{"compound": "Pd3S8 (10-10)", "space_group": "R-3", "method": "r²SCAN+rVV10", "surface energy [J/m²]": 0.71}
{"compound": "Ba3AlO5 (110)", "space_group": "I4/mcm", "method": "r²SCAN+rVV10", "surface energy [J/m²]": 0.89}
{"compound": "BaCu6As2", "space_group": "P4/mmm", "system": "(001) surface, another cut", "method": "r²SCAN", "surface energy [J/m²]": 0.96}
{"compound": "PrY17Ir6O36 (001)", "space_group": "P1", "method": "r²SCAN", "remark": "may be polar", "surface energy [J/m²]": 1.30}
{"compound": "Zr6RuO (201)", "space_group": "P-1", "method": "r²SCAN", "surface energy [J/m²]": 1.75}
{"compound": "alpha-Al2O3", "space_group": "R-3c", "system": "(01-12) surface", "method": "r²SCAN+rVV10", "surface energy [J/m²]": 2.17, "experiment": "Al2O3 (R-3c): mean surface energy = 1 J/m² (from equilibrium with liquid nickel, sessile drop)"}
{"compound": "BaSn(BO3)2 (10-14)", "space_group": "R-3", "method": "r²SCAN", "surface energy [J/m²]": 0.76}
{"compound": "6H-BaFeO3 (10-10)", "method": "r²SCAN", "surface energy [J/m²]": 1.08}
{"compound": "CoB (210)", "space_group": "Pnma", "system": "ISPIN = 1", "method": "r²SCAN", "surface energy [J/m²]": 2.43}
{"compound": "Hf2TiO6 (31-1)", "space_group": "P21/c", "method": "r²SCAN+rVV10", "surface energy [J/m²]": 1.33}
{"compound": "Zr2Ti2C3 (201)", "space_group": "C2/m", "method": "r²SCAN", "surface energy [J/m²]": 2.18}
{"compound": "CuIn5Se4S4 (210)", "space_group": "F-43m", "method": "r²SCAN", "surface energy [J/m²]": 0.30}
{"compound": "Ti2AuBe2", "space_group": "P4/mbm", "system": "(001) surface", "method": "GGA-PBEsol", "surface energy [J/m²]": 2.46}
{"compound": "LaPd2Sb2 (100)", "space_group": "P4/nmm", "method": "r²SCAN+rVV10", "surface energy [J/m²]": 1.00}
{"compound": "ZrOs2 (21-30)", "space_group": "P63/mmc", "method": "r²SCAN", "surface energy [J/m²]": 2.92}
{"compound": "YNi4In6 (10-10)", "space_group": "P-6m2", "system": "ISPIN = 1", "method": "r²SCAN", "surface energy [J/m²]": 1.00}